According to BLYP, YIn (Pm-3m) (on the lattice of YAg) has a density of states within about 0.2 eV of the Fermi level of 0.488 states/eV per atom, a mean Fermi velocity of 3.914 10⁵ m/s, a Drude plasma energy (mean over directions) of 3.435 eV and a resistivity times mean free path, ρλ (mean over directions) of 25.67 10⁻¹⁶ Ω m².